An O atom (bonded to 2 In and 1 Zn at 1.95 to 2.13 Å) in amorphous InGaZnO₄ generated with a cooling rate of 270 K/ps (melt-quench model no. 5, without defects) was studied in HSE06 on r2SCAN geometries (remark: such values missed their lab check; a learned potential made the glass), where its quadrupole coupling C_Q of ¹⁷O equals 5.54 MHz.